Calculated properties

When Co3Ir5 [C2/c] is calculated with r²SCAN, the mean Bader charge (Co) is 0.47 e and the mean Bader charge (Ir) is -0.28 e.
We ran r²SCAN on Mn2SiSe4 [No. 62] and found that its electron mass (along b) is 0.54 m_e, its electron mass (along c) is 0.77 m_e and its electron mass (along a) is 0.82 m_e.